Simulation summary

Q: What does r2SCAN meta-GGA give for a neutral Ca vacancy in CaMoO4 in I41/amd (48-atom cell, from the pure elements)?
A: The formation energy is 12.6 eV.

Task: estimate the rev-vdW-DF2 result for a neutral copper-site vacancy in Ti2MnPt2CuAl2 in P-4m2, No. 115 (32-atom simulation cell, with respect to the elemental phases) (remark: doubtful: it includes the strain energy of another functional's geometry).
Answer: formation energy 0.0 eV

Task: estimate the DFT-LDA result for a neutral N interstitial in MgAg6Al in P-6m2 (24-atom cell, from the pure elements) (remark: doubtful: it includes the strain energy of another functional's geometry).
Answer: formation energy 0.0 eV

Q: What does DFT (PBEsol) give for a neutral arsenic-site vacancy (site 5 of 5) in In5GaAs5Sb in Cm, No. 8 (36-atom simulation cell, with respect to the elemental phases) (remark: doubtful)?
A: The formation energy is 2.3 eV.

Task: estimate the MS1 result for the neutral argon interstitial in BaPtAs2O8 in C2/m, No. 12 (36-atom simulation cell, with respect to the elemental phases) (remark: doubtful: it includes the strain energy of another functional's geometry).
Answer: formation energy 2.1 eV

Task: estimate the HSE06 hybrid DFT result for a neutral titanium-site vacancy in TiCuAl in I4mm, No. 107 (27-atom simulation cell, with respect to the elemental phases) (remark: doubtful: it includes the strain energy of another functional's geometry).
Answer: formation energy 2.3 eV

Task: estimate the SG4 result for a neutral Al vacancy (13-fold site) in Ir3Al4 in R-3m (28-atom cell, Al-rich) (remark: doubtful: it includes the strain energy of another functional's geometry).
Answer: formation energy 3.7 eV

Q: What does vdW-DF-cx give for the neutral selenium self-interstitial in Ni2Se3 in R-3c, No. 167 (supercell of 30 atoms, under nickel-rich conditions) (remark: doubtful: it includes the strain energy of another functional's geometry)?
A: The formation energy is 2.7 eV.

Q: What does r2SCAN meta-GGA give for a neutral nickel-site vacancy (5-fold site) in Ni5Ge3 in P63/mcm, No. 193 (supercell of 32 atoms, under nickel-rich conditions)?
A: The formation energy is 0.3 eV.

Task: estimate the WC result for the neutral oxygen interstitial in Ti2PtAl3 in Imma, No. 74 (24-atom simulation cell, with respect to the elemental phases) (remark: doubtful: it includes the strain energy of another functional's geometry).
Answer: formation energy -2.7 eV

Task: estimate the r2SCAN+D4 result for a neutral Ga vacancy (site 2 of 3) in Sr2Au3Ga4Bi in P-4m2 (30-atom cell, from the pure elements).
Answer: formation energy 1.3 eV

Task: estimate the r2SCAN meta-GGA result for the neutral helium interstitial in Cr2Ta2C3 in P-1, No. 2 (35-atom simulation cell, with respect to the elemental phases).
Answer: formation energy 3.6 eV

Q: What does r2SCAN+rVV10 give for a neutral oxygen-site vacancy (4-fold site) in SrTa2Nb2O6 in P4/mmm, No. 123 (33-atom simulation cell, with respect to the elemental phases)?
A: The formation energy is 6.7 eV.

Task: estimate the r2SCAN meta-GGA result for a neutral hafnium-site vacancy in CaHfCu4Al2 in P-6m2, No. 187 (32-atom simulation cell, with respect to the elemental phases) (remark: doubtful).
Answer: formation energy 2.3 eV

Q: What does N12 give for a neutral titanium-site vacancy (4-fold site) in Ti6GeSi2 in P31m, No. 157 (54-atom simulation cell, with respect to the elemental phases) (remark: doubtful: it includes the strain energy of another functional's geometry)?
A: The formation energy is 3.1 eV.

Task: estimate the OFR2 result for the neutral scandium self-interstitial in Sc7P3 in P63mc, No. 186 (supercell of 40 atoms, under scandium-rich conditions) (remark: doubtful: it includes the strain energy of another functional's geometry).
Answer: formation energy 3.6 eV

Q: What does MS0 give for a neutral Sb-on-Te antisite in Sb4Te2S in R-3m (28-atom cell, from the pure elements) (remark: doubtful: it includes the strain energy of another functional's geometry)?
A: The formation energy is 0.3 eV.

Q: What does DFT (PBEsol) give for a neutral gallium antisite on the copper site (site 1 of 4) in Cu4GaTe5 in Cm, No. 8 (30-atom simulation cell, with respect to the elemental phases)?
A: The formation energy is -0.7 eV.

Q: What does HSE06 hybrid DFT give for a neutral silver antisite on the sulfur site (5-fold site) in Ag3Bi3ZrS8 in R-3m, No. 166 (30-atom simulation cell, with respect to the elemental phases) (remark: doubtful: it includes the strain energy of another functional's geometry)?
A: The formation energy is 2.6 eV.

Q: What does mBEEF give for a neutral platinum-site vacancy (next to 7 Al and 1 Ni) in Pt3NiCuAl7 in Amm2, No. 38 (24-atom simulation cell, with respect to the elemental phases) (remark: doubtful: it includes the strain energy of another functional's geometry)?
A: The formation energy is 4.0 eV.

Task: estimate the PBEsol+D3(BJ) result for a neutral gold antisite on the bismuth site in CaAuBi in R-3m, No. 166 (24-atom simulation cell, with respect to the elemental phases) (remark: doubtful: it includes the strain energy of another functional's geometry).
Answer: formation energy 1.0 eV

Q: What does r2SCAN+rVV10 give for a neutral tin-site vacancy (site 2 of 2) in Ni3Ag3Sn2 in Pmm2, No. 25 (32-atom simulation cell, with respect to the elemental phases)?
A: The formation energy is 1.8 eV.

Task: estimate the DFT-LDA result for a neutral calcium-site vacancy in CaMnAsH in P4/nmm, No. 129 (32-atom simulation cell, with respect to the elemental phases) (remark: doubtful: it includes the strain energy of another functional's geometry).
Answer: formation energy 3.8 eV

Task: estimate the rMS-RPBEl result for a neutral vanadium antisite on the magnesium site (site 3 of 3) in Mg6VFeO8 in P4/mmm, No. 123 (32-atom simulation cell, with respect to the elemental phases) (remark: doubtful: it includes the strain energy of another functional's geometry).
Answer: formation energy 1.7 eV